DFT results

When In substituting for Ta in TaNbSSe3 (space group P3m1) (1 in 4) is calculated with PBE+D3(BJ), the unit cell dimension a is 3.429 angstrom, the unit-cell parameter c is 12.17 angstrom, the average distance from the dopant site to its 6 nearest neighbors is 2.727 angstrom and the relative variation of the volume per atom is 2.709 %. When Pb on the Na site (PbNa) in P2-type CoNaO<sub>2</sub> (x_Pb = 25%) is calculated with PBE, the unit cell dimension a is 2.966 angstrom, the unit-cell parameter c is 11.19 angstrom, the average distance from the dopant site to its 6 nearest neighbors is 2.797 angstrom and the relative variation of the volume per atom is 9.801 %. We ran PBE on Nb<sub>2</sub>CO (space group R-3m) and found that its unit cell dimension a is 3.182 angstrom, its unit-cell parameter c is 15.84 angstrom, its crystal density is 7.671 g/cm^3, its mean NN distance is 2.209 angstrom and its minimum interatomic distance is 2.150 angstrom. When an isolated sheet of MgGeBr<sub>6</sub> is calculated with PBE, the unit cell dimension a is 6.660 angstrom and the thickness d from the bottommost to the topmost atom is 2.964 angstrom. We ran LDA on Nb<sub>2</sub>TaCN<sub>2</sub> (space group Immm) and found that its unit cell dimension a is 3.103 angstrom, its length of lattice vector b is 4.378 angstrom, its unit-cell parameter c is 9.306 angstrom, its crystal density is 10.69 g/cm^3, its mean NN distance is 2.171 angstrom and its minimum interatomic distance is 2.160 angstrom. We ran PBE on Ti on the Nb site (TiNb) in rhombohedral NbKO<sub>3</sub> (space group R3m) (substituted fraction x = 1/7) and found that its unit cell dimension a is 5.719 angstrom, its unit-cell parameter c is 7.030 angstrom, its average distance from the dopant site to its 3 nearest neighbors is 1.873 angstrom and its relative variation of the volume per atom is -0.968 %. We ran r2SCAN on Ge substituting for Si in Na2CdSiO4 (space group C2221) (1 in 4) and found that its unit cell dimension a is 7.860 angstrom, its length of lattice vector b is 8.233 angstrom, its unit-cell parameter c is 7.094 angstrom, its average distance from the dopant site to its 4 nearest neighbors is 1.764 angstrom and its relative variation of the volume per atom is 1.499 %. We ran r2SCAN on Fe on the Ir site (FeIr) in IrRu<sub>3</sub> (space group P-3m1) (x_Fe = 25%) and found that its unit cell dimension a is 2.710 angstrom, its unit-cell parameter c is 17.14 angstrom, its average distance from the dopant site to its 12 nearest neighbors is 2.678 angstrom and its relative variation of the volume per atom is -0.790 %. We ran PBE on Sc2Nb2BC (space group Cm) and found that its unit cell dimension a is 11.21 angstrom, its length of lattice vector b is 6.508 angstrom and its unit-cell parameter c is 6.488 angstrom. When HfSiC<sub>2</sub> (space group Cm) is calculated with PBE, the unit cell dimension a is 27.17 angstrom, the length of lattice vector b is 3.347 angstrom, the unit-cell parameter c is 5.856 angstrom and the cell angle beta (conventional cell) is 94.38 degrees. We ran r2SCAN on K<sub>2</sub>SbNbO<sub>6</sub> (space group Pmm2) and found that its unit cell dimension a is 3.978 angstrom, its length of lattice vector b is 7.931 angstrom and its unit-cell parameter c is 4.008 angstrom. When Sc on the Y site (ScY) in LuYF<sub>6</sub> (space group P2/m) (substituted fraction x = 1/4) is calculated with PBEsol, the unit cell dimension a is 4.230 angstrom, the length of lattice vector b is 3.830 angstrom, the unit-cell parameter c is 6.650 angstrom, the average distance from the dopant site to its 8 nearest neighbors is 2.168 angstrom and the relative variation of the volume per atom is -2.225 %.